{"compound": "baddeleyite-type HfO₂", "system": "N–N defect pair (N_O–N_O), charge +1, spin 1/2, on the O site with 3 Hf at a mean 2.08 Å and the O site with 3 Hf at a mean 2.08 Å, about C1 symmetry, nucleus: O with 4 Hf at 2.15 to 2.26 Å, 5.03 Å from the atom with the most spin", "method": "hybrid DFT (HSE06)", "p-orbital spin population in the atom's PAW sphere [electrons]": 0.005}
{"compound": "InGaZnO4", "space_group": "P2/m", "system": "interstitial H next to interstitial O, Ga and Zn ordered in rows, charge 0, spin 1/2, about C1 symmetry, nucleus: O with 1 H at 0.97 Å, 1 Ga at 1.86 Å and 2 Zn at 1.97 to 2.20 Å, part of the defect, 2.23 Å from the atom with the most spin", "method": "hybrid DFT (HSE06)", "remark": "this charge is never the stable one", "p-orbital spin population in the atom's PAW sphere [electrons]": 0.115}
{"compound": "alpha-Al₂O₃", "system": "Y dopant on an Al site, charge +1, spin 1/2, about C1 symmetry, nucleus: O with 3 Al at 1.86 to 1.95 Å and 1 Y at 2.14 Å, 2.25 Å from the atom with the most spin", "method": "hybrid DFT (HSE06)", "p-orbital spin population in the atom's PAW sphere [electrons]": 0.172}
{"compound": "α-quartz SiO2", "space_group": "P3221", "system": "P on Si's site next to interstitial O, charge 0, spin 1/2, about C2 symmetry, nucleus: O with 1 P at 1.57 Å, part of the defect and with the most spin", "method": "hybrid DFT (HSE06)", "p-orbital spin population in the atom's PAW sphere [electrons]": 0.668}
{"compound": "baddeleyite (ZrO₂)", "system": "Si dopant on a Zr site, charge +1, spin 1/2, about C1 symmetry, nucleus: O with 2 Zr at 2.08 to 2.12 Å and 1 O at 2.38 Å, with the most spin", "method": "hybrid DFT (HSE06)", "p-orbital spin population in the atom's PAW sphere [electrons]": 0.660}
{"compound": "β-Si₃N₄", "space_group": "P6₃/m, #176", "system": "B–C defect pair (B_Si–C_N), charge -1, spin 1/2, on the N site with 3 Si at a mean 1.73 Å, about Cs symmetry, nucleus: N with 1 B at 1.62 Å and 2 Si at 1.71 to 1.72 Å, 2.65 Å from the atom with the most spin, mean of 2 alike", "method": "hybrid DFT (HSE06)", "p-orbital spin population in the atom's PAW sphere [electrons]": 0.013}
{"compound": "zincite (ZnO)", "system": "N–vacancy defect pair (N_O–V_O), charge +2, spin 1/2, about Cs symmetry, nucleus: N with 4 Zn at 1.88 to 2.07 Å, part of the defect and with the most spin", "method": "hybrid DFT (HSE06)", "p-orbital spin population in the atom's PAW sphere [electrons]": 0.458}
{"compound": "β-Ga₂O₃", "space_group": "C2/m, #12", "system": "Ga vacancy, charge +2, spin 3/2, on the Ga site with 4 O at a mean 1.84 Å, about C1 symmetry, nucleus: O with 2 Ga at 1.98 to 2.00 Å, with the most spin", "method": "hybrid DFT (HSE06)", "remark": "a lower, rearranged state exists; the state is in doubt; the ground state is unsure", "p-orbital spin population in the atom's PAW sphere [electrons]": 0.741}